{"compound": "pyrite-type SiP2", "space_group": "Pa-3", "system": "(001) surface, 11.4 Å film", "method": "DFT (PBEsol)", "surface energy [J/m²]": 0.72}
{"compound": "Mg2CdZnO4", "space_group": "Cm", "system": "(010) surface, 6.7 Å film", "method": "MACE-MPA-0 (machine-learned potential)", "surface energy [J/m²]": 0.98}
{"compound": "(11-20)-oriented MgO3Zn2 surface", "space_group": "P3m1, trigonal", "system": "6.4 Å film", "method": "DFT-LDA", "surface energy [J/m²]": 1.35}
{"compound": "CoNiSi4", "space_group": "P4/nmm", "system": "(100) surface, 7.5 Å film", "method": "MACE-MPA-0 (machine-learned potential)", "surface energy [J/m²]": 1.40}
{"compound": "(001)-oriented monoclinic zirconia surface", "system": "10.4 Å film", "method": "DFT-LDA", "remark": "doubtful: it includes the strain energy of another functional's geometry", "surface energy [J/m²]": 1.80, "lab value": "ZrO2 (monoclinic, P21/c): mean surface energy 3.4 J/m² (surface enthalpy, anhydrous surface, averaged over facets, calorimetry on nanoparticles)"}
{"compound": "(001)-oriented B1 rubidium fluoride surface", "system": "5.7 Å film", "method": "DFT (PBE)", "surface energy [J/m²]": 0.14}
{"compound": "(110)-oriented B2 AlFe surface", "system": "8.0 Å film", "method": "DFT (PBE)", "remark": "doubtful: it includes the strain energy of another functional's geometry", "surface energy [J/m²]": 1.93}
{"compound": "(100)-oriented cubic germanium telluride surface", "system": "12.0 Å film", "method": "SevenNet-l3i5 (machine-learned potential)", "remark": "doubtful: the cells may differ in a second way, such as a distortion that only some of them made, so their differences needn't come from the stated change", "surface energy [J/m²]": 0.14}
{"compound": "(100)-oriented AlAs3Ga4P2 surface", "space_group": "I-4m2, tetragonal", "system": "5.9 Å film", "method": "DFT (PBE)", "remark": "doubtful: it includes the strain energy of another functional's geometry", "surface energy [J/m²]": 0.69}
{"compound": "(001)-oriented rock-salt zirconium nitride surface", "system": "4.6 Å film", "method": "DFT (PBEsol)", "surface energy [J/m²]": 1.65}
{"compound": "(010)-oriented O3PdSr2 surface", "space_group": "Immm, orthorhombic", "system": "7.9 Å film", "method": "DFT (PBEsol)", "surface energy [J/m²]": 1.18}
{"compound": "(101)-oriented NiRuSi4 surface", "space_group": "P4/mmm, tetragonal", "system": "6.4 Å film", "method": "PET-MAD-S 1.6 (machine-learned potential)", "surface energy [J/m²]": 1.22}